a (010)-oriented ordered Mg$_{0.2}$Hg$_{0.8}$Se$_{0.2}$Te$_{0.8}$ surface (Imm2) (6.8 Å slab) was studied in r²SCAN, where its VBM depth below vacuum equals 5.04 eV.

Within PBEsol, the (010) surface of InAlTe3 (P21/c) (8.1 Å film) is found to have a VBM depth below vacuum of 5.37 eV.